Calculated properties

GGA-PBE predicts that a (100)-oriented film of Fe₂Ni₃ (about 7 Å thick ({211} on the underlying cubic axes), with Pd for the outermost Ni) has a net magnetic moment μ of 1.47 Bohr magnetons per atom. PBEsol+D3 gives a two-dimensional (2D) nanosheet of GaInSe₂ (space group P3m1) (1 layer) (remark: doubtful: it includes the strain energy of another functional's geometry) a ΔEf of -0.44 eV/atom. revTPSS gives a neutral vacant W site (Va_{W}) in tungstenite (tungsten(IV) sulfide) (space group P6₃/mmc) (24-atom cell) a calculated E_gap (HOMO-LUMO) of 0.000 eV. PBE+D3(BJ) predicts that a two-dimensional (2D) nanosheet of PtSSe₃Sn (space group Pm) (2 layers) has a cleavage energy Ecl of 0.51 J/m2.